Computed values

amorphous SiO2 with 4.1 Si-CH3 per nm², C atom (in a molecule with no bond to the surface; bonded to H and 2 C; one of 5 alike) of intact adsorbed aniline, coverage 0.69 per nm²; r2SCAN ΔSCF on r2SCAN+rVV10 geometries (remark: not checked against measurements; one small patch, and a learned potential made the glass); core-level C 1s binding-energy shift (relative to C bonded to H and 2 C in gaseous aniline, 1.39 and 1.40 Å from its heavy neighbours): -1.15 eV; initial-state part of the C 1s shift (relative to C bonded to H and 2 C in gaseous aniline, 1.39 and 1.40 Å from its heavy neighbours): -0.28 eV; final-state (screening) part of the C 1s shift (relative to C bonded to H and 2 C in gaseous aniline, 1.39 and 1.40 Å from its heavy neighbours): -0.87 eV